Si2Ge3C (Cm) | PET-OMAD-S (machine-learned potential) (remark: without LO-TO splitting) | highest-frequency Γ mode without LO–TO splitting 706 cm⁻¹
Au2HgGeTe4 (I-42m), +0.5% uniaxial strain along [100] | DFT (PBEsol) | cell volume per atom 31.0 Å³/atom
alpha-TiCu4 | DFT (PBEsol) | theoretical band gap 0.00 eV
Mg2LaYPd2Si4 (C222) | HISS | theoretical band gap 0.00 eV